{"formula": "ordered Mg₀.₂₅Hg₀.₂₅Zn₀.₅Te", "sg": "P4̄m2, no. 115", "case": "ε = -2.25% along [100], all other strain components zero", "xc": "HSE", "theoretical minimum direct band gap [eV]": 1.453}
{"formula": "312 MAX phase Ti₃C₂Ge", "case": "under biaxial strain of -1.2% in the (0001) plane", "xc": "PET-OMAD-S (machine-learned potential)", "V/N [Å^3/atom]": 11.8}
{"formula": "ordered Ga₀.₅Al₀.₅As₀.₂₅Sb₀.₇₅", "sg": "R3m, no. 160", "case": "[0001] axis strained uniaxially by -2.25%", "xc": "r²SCAN", "V/N [Å^3/atom]": 27.1}
{"formula": "rutile-type silica", "case": "[110] axis strained uniaxially by -3.6%", "xc": "non-SCC DFTB (tight binding)", "strain energy [meV per atom]": 21.65, "applied uniaxial stress (σ > 0 for tension) [GPa]": -26.94}
{"formula": "CaAu₂ZrSn₂", "sg": "R3m, no. 160", "xc": "SevenNet-l3i5 (machine-learned potential)", "VRH shear modulus G [GPa]": 19.54, "Hill Young's modulus EH [GPa]": 53.40, "elastic tensor component C11 [GPa]": 105.4, "elastic tensor component C12 [GPa]": 63.64, "elastic tensor component C13 [GPa]": 51.79, "elastic tensor component C33 [GPa]": 73.10}
{"formula": "ZrMoN₂", "sg": "P6̄m2, no. 187", "xc": "GGA-PBE", "D(E) averaged from about 0.2 eV below to about 0.2 eV above EF [states/eV per atom]": 0.414, "Fermi velocity averaged over the Fermi surface [10⁵ m/s]": 4.416}
{"formula": "Bi₂TiAlO₆", "sg": "Amm2, no. 38", "case": "[010] axis strained uniaxially by +2%", "xc": "SevenNet-0 (machine-learned potential)", "strain energy [meV per atom]": 2.332, "applied uniaxial stress (σ > 0 for tension) [GPa]": 2.977}
{"formula": "MgMn₄S₆", "sg": "R3̄, no. 148", "case": "-3.6% biaxial strain in (0001), no Poisson relaxation", "xc": "GGA-PBEsol", "magnetization M [μ_B/atom]": 0.01}
{"formula": "Pb₂ZrSnO₆", "sg": "P4/mmm, no. 123", "xc": "r²SCAN", "theoretical electronic band gap [eV]": 2.96}
{"formula": "ZnSnO₂", "sg": "P4mm, no. 99", "xc": "LDA", "V/N [Å^3/atom]": 16.0}
{"formula": "CSi₇", "sg": "P3m1, no. 156", "xc": "rev-vdW-DF2", "D(E) averaged from about 0.2 eV below to about 0.2 eV above EF [states/eV per atom]": 0.099}
{"formula": "wurtzite AlP", "sg": "P63mc", "case": "-1% biaxial strain in the (0001) plane", "xc": "GFN1-xTB (tight binding)", "V/N [Å^3/atom]": 21.2}